Calculated properties

[PBE] Mg3HgO4 (Cmmm) (remark: doubtful): average ε∞ = 4.756
[PBEsol] B1 beryllium sulphide: average ε∞ = 9.205, mean long-wavelength refractive index = 3.034, birefringence Δn (ne − no) = 0.000
[PBEsol] ordered Al0.5In0.5N (Cm), +0.75% equibiaxial strain in (001) (remark: doubtful): average ε∞ = 6.226, mean long-wavelength refractive index = 2.495
[PBE] ZnCd2S3 (Imm2), at a pressure of 1.5 GPa (remark: doubtful): average ε∞ = 6.120, mean long-wavelength refractive index = 2.474
[PBEsol] ordered Ge0.75Sn0.25O2 (P2/m) (remark: doubtful): average ε∞ = 4.550, mean long-wavelength refractive index = 2.133
[PBEsol] ordered Mg0.5Cd0.5Te (R3m), -0.75% equibiaxial strain in (0001) (remark: doubtful): average ε∞ = 7.008, mean long-wavelength refractive index = 2.647
[PBEsol] Mg2ScSe3F (P-6m2), -3% equibiaxial strain in (0001) (remark: doubtful): average ε∞ = 8.028, mean long-wavelength refractive index = 2.833
[PBEsol] CsCaI2Br (Pmmm): average ε∞ = 3.533
[LDA] Ga4PAsSb2 (I-4) (remark: doubtful): average ε∞ = 16.85, mean long-wavelength refractive index = 4.105
[PBE+D3(BJ)] ordered MoSe1.5Te0.5 (P3m1), +0.5% equibiaxial strain in (0001) (remark: doubtful): average ε∞ = 15.65, mean long-wavelength refractive index = 3.957
[PBEsol] Mg3PAs (Pmm2), -3% equibiaxial strain in (010) (remark: doubtful): average ε∞ = 8.122
[r²SCAN] Ge5HfN8 (Pm): average ε∞ = 5.241
[PBE+D3] lanthanum oxide iodide (P4/nmm): average ε∞ = 4.994, mean long-wavelength refractive index = 2.235, birefringence Δn (ne − no) = -0.123
[PBEsol] barium monoselenide (Fm-3m), fixed BaTe cell: average ε∞ = 5.086, mean long-wavelength refractive index = 2.255, birefringence Δn (ne − no) = 0.000 [lab value: unstrained BaSe (B1, Fm-3m): refractive index 2.268 (at 589 nm); unstrained BaSe (rock-salt, Fm-3m): electronic permittivity 4.97]
[PBE] anatase-type SnO2 (I41/amd): average ε∞ = 4.193, mean long-wavelength refractive index = 2.048 [lab value: SnO2 (rutile, P42/mnm): electronic permittivity 3.9; SnO2 (tetragonal, P42/mnm): refractive index 1.997 (293 K)]
[PBEsol] Ta2O5 (Cmmm), started as P2/m: average ε∞ = 5.507 [lab value: Ta2O5 (phase not stated): electronic permittivity 4.84 (from refractive index squared)]
[LDA] MgZnO2 (R-3m): average ε∞ = 4.165, mean long-wavelength refractive index = 2.041, birefringence Δn (ne − no) = -0.012
[PBEsol] zincblende carborundum, +1.5% equibiaxial strain in (110): average ε∞ = 7.192, mean long-wavelength refractive index = 2.682 [lab value: unstrained SiC (3C, F-43m): electronic permittivity 6.52; unstrained SiC (3C, zincblende, F-43m): refractive index 2.7 (298 K)]
[PBEsol] Y2Ti2O5S2 (I4/mmm), at 12 GPa (remark: doubtful): average ε∞ = 6.920, mean long-wavelength refractive index = 2.631
[r²SCAN] BC2N (P222_1): average ε∞ = 5.489
[PBE] Ti2Si3C5 (R3m) (remark: doubtful): average ε∞ = 12.63, mean long-wavelength refractive index = 3.555
[r²SCAN] GaScY2N4 (R-3m): average ε∞ = 8.686
[PBE] MgZn3O4 (P3m1), +0.5% biaxial strain in the (0001) plane (remark: doubtful): average ε∞ = 4.443
[PBE] rock-salt MgS (Fm-3m): average ε∞ = 5.414 [lab value: electronic permittivity 5.1 (rock salt)]